Calculated properties

[DD-r²SCAN] zinc-blende carborundum, substitutional platinum on the silicon site (Pt_Si), total spin moment of 1 μB in the +1 charge state and 2 μB in the 0 charge state (remark: the spin is unsure): transition level above valence band (+1/0) = 1.33 eV, transition level below conduction band (+1/0) = 1.27 eV
[DD-r²SCAN] α-aluminium oxide, substitutional tungsten on the aluminum site (W_Al), total spin moment of 1 μB in the -2 charge state and 0 μB in the -3 charge state (remark: one charge is never the lowest (negative U); a lower state was found): transition level above valence band (-2/-3) = 8.76 eV, transition level below conduction band (-2/-3) = 1.39 eV
[DD-r²SCAN] hafnium zirconate in Pc, strontium-tantalum pair (Sr_Hf–Ta_Hf), alloy with ordered site occupancies, energetically preferred defect structure taken separately for each charge (remark: the spin is unsure; the pair may not be bound; its two charges lie on unlike sites or axes; not checked against measurements): transition level above valence band (-2/-3) = 5.79 eV, pressure coefficient of the transition level's height above the valence band (-2/-3) = 14 meV/GPa, pressure coefficient of the transition level's depth below the conduction band (-2/-3) = 0 meV/GPa
[r²SCAN+rVV10 with HSE06 band edges + a hydrogenic model with r²SCAN's band mass] B1 lead sulphide, substitutional silver on the lead site (Ag_Pb) (remark: spin-orbit coupling matters here, and is left out; less sure for a partly filled d or f shell; this method missed its lab check): transition level above valence band (0/-1) = 0.00 eV, transition level below conduction band (0/-1) = 0.80 eV
[G0W0 from r²SCAN + r²SCAN relaxation energies] YAl3N4 (yttrium aluminum nitride) in Cm, substitutional rhodium on the yttrium site (Rh_Y), alloy with ordered site occupancies (remark: less sure for a partly filled d or f shell; the host's gap may be too narrow; not converged with the cell's size; not checked against measurements): transition level above valence band (+2/+1) = 0.91 eV, transition level above valence band (+1/0) = 1.89 eV
[G0W0 from r²SCAN + r²SCAN relaxation energies] InAl3As4 in P-43m, Pd on In's site, an ordered alloy (remark: less sure for a partly filled d or f shell; a charge may not be stable; a doubtful quasiparticle; not converged with the cell's size; not checked against measurements): transition level above valence band (+2/+1) = 0.14 eV
[HSE06] tetragonal PbTiO3 in P4mm, vanadium (V, which isn't a vacancy) on Ti's site (remark: less sure for a partly filled d or f shell; the host's gap is unsure; this method missed its lab check): transition level above valence band (+1/0) = 1.05 eV, transition level below conduction band (+1/0) = 2.07 eV, transition level above valence band (0/-1) = 2.37 eV, transition level below conduction band (0/-1) = 0.74 eV
[G0W0 from r²SCAN + r²SCAN relaxation energies] InAl3P4 in P-43m, Ir on Al's site, an ordered alloy (remark: spin-orbit coupling matters here, and is left out; less sure for a partly filled d or f shell; the host's gap may be too narrow; a doubtful quasiparticle; not converged with the cell's size; not checked against measurements): transition level above valence band (+1/0) = 1.04 eV
[DD-r²SCAN] rutile SnO2 in P42/mnm, Al on Sn's site, net spin 2 μB at charge +1 and 1 μB at charge 0: transition level above valence band (+1/0) = 0.96 eV, transition level below conduction band (+1/0) = 3.03 eV
[r2SCAN] zinc-blende gallium monophosphide in F-43m, missing phosphorus atom (v_P), total spin moment of 0 μB in the +1 charge state and 1 μB in the 0 charge state (remark: one charge is never the lowest (negative U); this method missed its lab check): transition level above valence band (+1/0) = 0.99 eV, transition level below conduction band (+1/0) = 0.86 eV
[DD-r²SCAN] BN in F-43m, interstitial H, net spin 1 μB at charge 0 and 0 μB at charge -1, in a metastable form at charge -1: transition level above valence band (0/-1) = 5.69 eV, transition level below conduction band (0/-1) = 0.99 eV
[HSE06] baddeleyite-type hafnium dioxide, substitutional iron on the hafnium site (Fe_Hf) (remark: less sure for a partly filled d or f shell; the host's gap may be too narrow; this method missed its lab check): transition level above valence band (-1/-2) = 3.53 eV, transition level below conduction band (-1/-2) = 2.19 eV
[DD-r²SCAN] rhombohedral LaAlO3 in R-3c, Fe on Al's site, net spin 4 μB at charge +1 and 5 μB at charge 0: transition level above valence band (+1/0) = 1.16 eV, transition level below conduction band (+1/0) = 5.08 eV
[HSE06] diamond cubic elemental silicon, indium-nickel pair (In_Si–Ni_i), lowest-energy configuration for each charge state: transition level above valence band (0/-1) = 0.68 eV, pressure coefficient of the transition level's height above the valence band (0/-1) = -18 meV/GPa, pressure coefficient of the transition level's depth below the conduction band (0/-1) = 0 meV/GPa
[HSE06] Al2AsSb in P-4m2, substitutional nickel on the aluminum site (Ni_Al), alloy with ordered site occupancies (remark: spin-orbit coupling matters here, and is left out; less sure for a partly filled d or f shell; this method missed its lab check): transition level above valence band (0/-1) = 0.35 eV, transition level below conduction band (0/-1) = 0.99 eV
[HISS] zircon-type hafnium(IV) silicate, substitutional nitrogen on the oxygen site (N_O), net spin moment: 1 μB for charge +2, 0 μB for charge +1, metastable defect configuration for charge +2 (remark: one charge is never the lowest (negative U); the same atoms are lower as another defect; the spin is unsure; this method missed its lab check): transition level above valence band (+2/+1) = 1.57 eV, transition level below conduction band (+2/+1) = 6.64 eV